tetragonal Ni₆SiTe₂ [#107] was studied in HSE06, where its calculated bandgap equals 0.00 eV.

monoclinic LiTl₃Zr₂Se₆ [#12] was studied in r2SCAN+rVV10, where its shortest Zr–Se bond length equals 2.69 Å, its shortest Li–Se bond length equals 2.77 Å and its shortest Tl–Se bond length equals 3.19 Å.

Within r²SCAN, tetragonal Ni₆GeAs [#123] is found to have a Ni 3d PDOS per atom integrated over occupied states of 8.9, an occupied Ni 3d band center relative to the Fermi level of -2.19 eV, a Ge 4s PDOS per atom integrated over occupied states of 1.5, an occupied Ge 4s band center relative to the Fermi level of -10.15 eV, a Ge 4p PDOS per atom integrated over occupied states of 3.0 and an occupied Ge 4p band center relative to the Fermi level of -5.19 eV.

Within r²SCAN, Hf2Zn3Al [Pmm2] is found to have a shear modulus μ of 88.1 GPa, a Young modulus of 214 GPa, a negative ratio of transverse to axial strain of 0.21, a crystal density of 9.62 g/cm3, an inverse volume compressibility of 123 GPa and a universal elastic anisotropy index of 0.16.

rhombohedral Sc₄Rh₂Pd [#166] was studied in r²SCAN, where its Sc 3d PDOS per atom integrated over occupied states equals 1.8, its occupied Sc 3d band center relative to the Fermi level equals -2.09 eV, its Rh 4d PDOS per atom integrated over occupied states equals 8.5, its occupied Rh 4d band center relative to the Fermi level equals -2.76 eV, its Pd 4d PDOS per atom integrated over occupied states equals 9.3 and its occupied Pd 4d band center relative to the Fermi level equals -3.86 eV.

anti-K2NiF4-type Ca₄As₂O was studied in r²SCAN, where its ∂Eg/∂p equals -21.8 meV/GPa, its calculated bandgap volume deformation potential αV equals 1.36 eV, its calculated hydrostatic deformation potential of the lowest direct gap (dE/d ln V) equals 1.10 eV and its inverse volume compressibility equals 62.4 GPa.

C14H18O4 [P21] was studied in r2SCAN + spin-orbit coupling, where its spin-orbit-induced spin splitting in the valence band equals 0.00 meV and its SOC-induced conduction-band spin splitting equals 0.00 meV.

tetragonal Rb₂AgF₆ [#139] was studied in r2SCAN shifted to the HSE06 gap, where its refractive index at 589 nm (E ⊥ c) equals 1.76 and its c-axis refractive index at 589 nm equals 1.88.

orthorhombic HfS₃ (hafnium trisulfide) [#63] was studied in r2SCAN+rVV10, where its average electron effective mass equals 0.65 m₀.

Ag2CuSn [P4/mmm] was studied in r²SCAN, where its shear modulus μ equals 26.3 GPa, its Young modulus equals 72.4 GPa, its negative ratio of transverse to axial strain equals 0.38, its crystal density equals 9.54 g/cm3, its inverse volume compressibility equals 97.8 GPa and its universal elastic anisotropy index equals 0.78.

triclinic MoF₄ (molybdenum tetrafluoride) [#1] was studied in r2SCAN+U+rVV10, where its hole density-of-states effective mass equals 8.2 m₀, its effective density of states in the valence band at room temperature equals 5.8e+20 per cm³ and its energy separation to the next valence band of the same spin equals 0.32 eV.

TiTe [P63/mmc] was studied in r²SCAN, where its Ti 3d contribution to N(EF) in states per eV per Ti atom equals 0.84, its Te 5s contribution to N(EF) in states per eV per Te atom equals 0.004 and its Te 5p contribution to N(EF) in states per eV per Te atom equals 0.084.

tetragonal MgInAlSe₄ [#82] was studied in HSE06, where its calculated bandgap equals 2.89 eV.

Within HSE06, triclinic AgMnHF₆ [#1] is found to have a calculated bandgap of 1.63 eV.

monoclinic La₃Ni₃Ru [#12] was studied in r²SCAN, where its Ru-site Vzz equals -1.17 ×10²¹ V/m², its EFG asymmetry parameter η at the Ru site equals 0.43, its absolute value of eQV_zz/h at the ruthenium nucleus equals 13.0 MHz and its highest NQR transition frequency for Ru equals 3.77 MHz.

Within r²SCAN, orthorhombic InGa [#59] is found to have a mean atoms-in-molecules (AIM) basin volume for In of 24.8 Å3 and a mean atoms-in-molecules (AIM) basin volume for Ga of 19.9 Å3.

Within r²SCAN, La2Rh2Sn [Immm] is found to have a free-carrier plasma frequency of 3.82 eV, a r.m.s. Fermi speed of 3.98 ×10⁵ m/s, a resistivity–mean free path product (ρλ) of 14.6 ×10⁻¹⁶ Ω m², a lowest plasma frequency ωp of 2.95 eV, a plasma frequency along the direction where it is highest of 4.80 eV and a ρλ product along the best axis of 10.1 ×10⁻¹⁶ Ω m².

Within r²SCAN, tetragonal TaRh₂Ir [#123] is found to have a DOS at EF of 0.39 per eV per atom.

Within r2SCAN shifted to the HSE06 gap + spin-orbit coupling, orthorhombic Ba₃PdBi₂ [#62] is found to have a refractive index at 589 nm for light polarized along a of 3.46, a nb(589 nm) of 3.69 and a c-axis refractive index at 589 nm of 3.53.

tetragonal CuAgAl₂ [#123] was studied in r²SCAN, where its imaginary part of the dielectric constant due to interband transitions at 0.5 eV equals 68, its imaginary part of the dielectric constant due to interband transitions at 0.75 eV equals 89, its imaginary part of the dielectric constant due to interband transitions at 1 eV equals 53, its imaginary part of the dielectric constant due to interband transitions at 1.25 eV equals 33, its imaginary part of the dielectric constant due to interband transitions at 1.5 eV equals 24 and its imaginary part of the dielectric constant due to interband transitions at 2 eV equals 16.

Within r²SCAN, hexagonal Y₆IrSi₂ [#189] is found to have a mean net atomic charge of Y from Bader analysis of 1.40 e, a mean net atomic charge of Ir from Bader analysis of -3.51 e and a mean net atomic charge of Si from Bader analysis of -2.44 e.

orthorhombic Sr₃Ag₂In₃ [#63] was studied in r²SCAN, where its imaginary part of the dielectric constant due to interband transitions at 3 eV equals 6.9 and its imaginary part of the dielectric constant due to interband transitions at 5 eV equals 4.3.

Within r²SCAN, TiNiRuZn [Pmmm] is found to have an absorption cross section per unit volume of a small sphere in water from 400 to 700 nm of 9.4 μm²/μm³ and an absorption cross section per unit volume of a small sphere in water from 700 to 1350 nm of 3.0 μm²/μm³.

Within r²SCAN, tetragonal VMo₅Cr₄ [#123] is found to have a mean net atomic charge of V from Bader analysis of 0.66 e, a mean net atomic charge of Mo from Bader analysis of -0.27 e and a mean net atomic charge of Cr from Bader analysis of 0.17 e.

Within r2SCAN+rVV10, cinnabar-type mercury(II) oxide is found to have a shear modulus μ of 16.5 GPa, a Young modulus of 44.4 GPa, a negative ratio of transverse to axial strain of 0.34, a crystal density of 11.2 g/cm3, an inverse volume compressibility of 46.2 GPa and a universal elastic anisotropy index of 0.56. In experiments on it, the density is 11.14 g/cm³ (trigonal). In experiments on HgO (Pnma), the bulk modulus is 44 GPa.

Ba3Al2As4 [C2/c] was studied in r2SCAN+rVV10, where its effective hole mass along a direction tilted 10° from the normal to the a–b plane equals 0.20 m₀, its hole effective mass along the b axis equals 1.3 m₀ and its hole effective mass mh* at 10° from [100] equals 2.4 m₀.

Within r²SCAN, orthorhombic Ni₅Ag₃ [#65] is found to have a cell volume per atom of 13.0 Å^3/atom.

Na4AcO4 [C2/m] was studied in r²SCAN, where its m(Ac) equals 0.07 μB.

rhombohedral ZrAg₂Zn₉ [#166] was studied in r²SCAN, where its mean net atomic charge of Zr from Bader analysis equals 1.43 e, its mean net atomic charge of Ag from Bader analysis equals -0.15 e and its mean net atomic charge of Zn from Bader analysis equals -0.13 e.

Within r²SCAN, LaMn2Rh3 [P6/mmm] is found to have an imaginary part of the dielectric constant due to interband transitions at 0.5 eV of 88, an imaginary part of the dielectric constant due to interband transitions at 0.75 eV of 55, an imaginary part of the dielectric constant due to interband transitions at 1 eV of 50, an imaginary part of the dielectric constant due to interband transitions at 1.25 eV of 39, an imaginary part of the dielectric constant due to interband transitions at 1.5 eV of 30 and an imaginary part of the dielectric constant due to interband transitions at 2 eV of 21.

Within r2SCAN+U, orthorhombic perovskite CaCoO₃ is found to have an elastic modulus c11 of 140 GPa, an elastic modulus c12 of 97.9 GPa, an elastic modulus c13 of 77.5 GPa, an elastic modulus c22 of 246 GPa, an elastic modulus c23 of 115 GPa and an elastic modulus c33 of 210 GPa.

Within r2SCAN+rVV10, monoclinic Rb₆ICl₅ [#12] is found to have a mean net atomic charge of Rb from Bader analysis of 0.85 e, a mean net atomic charge of I from Bader analysis of -0.79 e and a mean net atomic charge of Cl from Bader analysis of -0.86 e.